Computed values

| Compound | Space group | Method | Remark | Result | experiment |
|---|---|---|---|---|---|
| Ba₂CoInO₅ | #4 | r2SCAN+U | - | maximum phonon frequency 712 cm⁻¹; highest zone-center longitudinal optical phonon frequency 712 cm⁻¹; mean phonon frequency 265 cm⁻¹; Debye temperature from the mean lattice vibrational frequency 508 K; largest gap in the phonon spectrum 84 cm⁻¹; zero-point vibrational energy 49.3 meV/atom | - |
| Sc₂Te₄V | #8 | r2SCAN+rVV10 | may be too low, without LO-TO splitting | maximum phonon frequency 276 cm⁻¹ | - |
| CaGeIrO₆ | #163 | r2SCAN meta-GGA | - | maximum phonon frequency 731 cm⁻¹; mean phonon frequency 389 cm⁻¹; Debye temperature from the mean lattice vibrational frequency 745 K; largest gap in the phonon spectrum 59 cm⁻¹; zero-point vibrational energy 72.3 meV/atom; cv at 298 K 0.411 J/g·K | - |
| MnO₄Ti | #14 | r2SCAN+U | - | maximum phonon frequency 804 cm⁻¹; mean phonon frequency 411 cm⁻¹; Debye temperature from the mean lattice vibrational frequency 788 K; largest gap in the phonon spectrum 21 cm⁻¹; zero-point vibrational energy 76.4 meV/atom; cv at 298 K 0.644 J/g·K | - |
| Ni₃O₈Zn₂ | #186 | r2SCAN+U | - | maximum phonon frequency 742 cm⁻¹; mean phonon frequency 420 cm⁻¹; Debye temperature from the mean lattice vibrational frequency 807 K; largest gap in the phonon spectrum 11 cm⁻¹; zero-point vibrational energy 78.2 meV/atom; cv at 298 K 0.524 J/g·K | - |
| 1T-CCl₂Gd₂ | #164 | r2SCAN+rVV10 | - | maximum phonon frequency 549 cm⁻¹; highest zone-center longitudinal optical phonon frequency 532 cm⁻¹; mean phonon frequency 198 cm⁻¹; Debye temperature from the mean lattice vibrational frequency 379 K; largest gap in the phonon spectrum 13 cm⁻¹; zero-point vibrational energy 36.8 meV/atom | - |
| MgMn2O4 | I41/a | r2SCAN+U | - | maximum phonon frequency 709 cm⁻¹; highest zone-center longitudinal optical phonon frequency 709 cm⁻¹; mean phonon frequency 381 cm⁻¹; Debye temperature from the mean lattice vibrational frequency 731 K; largest gap in the phonon spectrum 0 cm⁻¹; zero-point vibrational energy 70.8 meV/atom | - |
| Ba₂O₆TaW | #225 | r2SCAN+U | - | maximum phonon frequency 802 cm⁻¹; mean phonon frequency 303 cm⁻¹; Debye temperature from the mean lattice vibrational frequency 580 K; largest gap in the phonon spectrum 111 cm⁻¹; zero-point vibrational energy 56.3 meV/atom; cv at 298 K 0.276 J/g·K | - |
| monoclinic manganese metagermanate | - | r2SCAN+U | - | maximum phonon frequency 871 cm⁻¹; highest zone-center longitudinal optical phonon frequency 856 cm⁻¹; mean phonon frequency 370 cm⁻¹; Debye temperature from the mean lattice vibrational frequency 710 K; largest gap in the phonon spectrum 119 cm⁻¹; zero-point vibrational energy 68.8 meV/atom | MnGeO3 (orthopyroxene (enstatite type), Pbca): Debye temperature 230 K (calorimetric, from heat capacity between 15.6 and 29 K) |
| MgBe2As2 | P-3m1 | r2SCAN meta-GGA | - | maximum phonon frequency 544 cm⁻¹; highest zone-center longitudinal optical phonon frequency 506 cm⁻¹; mean phonon frequency 269 cm⁻¹; Debye temperature from the mean lattice vibrational frequency 516 K; largest gap in the phonon spectrum 45 cm⁻¹; zero-point vibrational energy 50.1 meV/atom | - |
| GeSiTe3 | P-31m | r2SCAN+rVV10 | - | maximum phonon frequency 472 cm⁻¹; mean phonon frequency 143 cm⁻¹; Debye temperature from the mean lattice vibrational frequency 275 K; largest gap in the phonon spectrum 115 cm⁻¹; zero-point vibrational energy 26.7 meV/atom; cv at 298 K 0.243 J/g·K | - |
| sulvanite Cu₃S₄V | #215 | r2SCAN meta-GGA | - | maximum phonon frequency 461 cm⁻¹; highest zone-center longitudinal optical phonon frequency 459 cm⁻¹; mean phonon frequency 236 cm⁻¹; Debye temperature from the mean lattice vibrational frequency 453 K; largest gap in the phonon spectrum 83 cm⁻¹; zero-point vibrational energy 43.9 meV/atom | - |